Q: What does HSE give for Sb substituting for Ge at the interface between GaAs and the Ge(110) substrate (1.46×10¹⁴ per cm²)?
A: The energy difference ΔE for Ge-site substitution in bulk-like Ge, measured from the main interface site is 0.04 eV, the substitutional impurity energy in the second atomic plane of germanium, referenced to the principal interface site is 0.08 eV and the energy on the substitutional site in the first atomic layer of Ge relative to the main interface site is 0.00 eV.

Q: What does HSE give for Sb incorporated on As or P sites at the In0.5Ga0.5As/InP(001) heterojunction interface (1.43×10¹⁴ per cm²)?
A: The relative energy (P site in bulk-like InP vs. main interface site) is 0.06 eV, the site energy when replacing phosphorus in the second atomic layer of InP, with the main interface site taken as zero is 0.03 eV, the energy on the As site in the first atomic layer of In0.5Ga0.5As relative to the main interface site is 0.00 eV and the relative energy (As site in bulk-like In0.5Ga0.5As vs. main interface site) is -0.04 eV.

Q: What does dielectric-dependent PBE0 give for amorphous La0.6Si0.4O1.03N0.44 on GaN (remark: a learned potential made the glass)?
A: The calculated electronic band gap of the insulating layer is 4.412 eV.

Q: What does r²SCAN with HSE06 band edges give for the HfW2/6H-SiC (000-1) contact (remark: this method failed its lab check)?
A: The electron injection barrier is 1.28 eV and the hole injection barrier is 1.63 eV.

Task: estimate the r²SCAN with hybrid band edges result for the amorphous YO1.09N0.27/4H-SiC interface (remark: a learned potential made the glass; this method failed a lab check: barrier for electrons).
Answer: conduction band offset Ec(Y1O1.09N0.27) − Ec(4H-SiC) -0.317 eV

Q: What does HSE06+SOC give for AlSb/CdS0.6875Se0.125Te0.1875 on GaSb(110)?
A: The valence band offset Ev(AlSb) − Ev(CdS0.6875Se0.125Te0.1875) is 1.203 eV, the calculated Eg(AlSb) is 1.433 eV and the calculated Eg(CdS0.6875Se0.125Te0.1875) is 1.400 eV.

Q: What does r²SCAN+rVV10 with HSE06 band edges give for a PdHg (110) contact to CuInSe2 (110) (remark: this method failed a lab check: a barrier's change between two metals on one substrate)?
A: The electron injection barrier is -0.03 eV and the hole injection barrier is 0.77 eV.

Q: What does r²SCAN give for crystalline MoTiN2/amorphous ZrO2 (remark: a learned potential made the glass)?
A: The metal work function after separation from the dielectric is 3.120 eV and the work of separation with slabs frozen at the interface geometry is 2.136 J/m^2.